First-principles data

* LaYO2(O2) (Cm): r²SCAN effective mass of electrons 1.50 m_e
* beta-FeP4 (C2/c): r²SCAN effective mass of electrons 0.97 m_e
* CaAg2Se2 (P-3m1): r²SCAN effective mass of electrons 0.16 m_e
* C10H8N2 (P2_1/c): r2SCAN+rVV10 effective mass of electrons 4.50 m_e
* CuIrS2 (R-3m): r²SCAN effective mass of electrons 0.38 m_e
* CuMnP2O7 (C2): r2SCAN+U effective mass of electrons 5.80 m_e
* CsInNbCl6 (C2/c): r2SCAN+rVV10 effective mass of electrons 5.80 m_e
* Ni2SiO4 (Fd-3m): r2SCAN+U effective mass of electrons 3.40 m_e
* C6H3ClF5N (P-1): r2SCAN+rVV10 effective mass of electrons 0.76 m_e
* K2CoWO2(PO4)2 (P4_12_12): r2SCAN+U effective mass of electrons 16.00 m_e
* Ag2ScInS4 (I-4): r²SCAN effective mass of electrons 0.42 m_e
* MgSb2H2F14 (Pnma): r²SCAN effective mass of electrons 1.00 m_e
* Ba2Sn (Fm-3m): r²SCAN effective mass of electrons 1.10 m_e
* LiCuUS4 (Imm2): r²SCAN effective mass of electrons 4.90 m_e
* Rb2CaH2Cl2 (I4/mmm): r2SCAN+rVV10 effective mass of electrons 1.00 m_e
* Cs2SnTe4 (Pnma): r2SCAN+rVV10 effective mass of electrons 0.70 m_e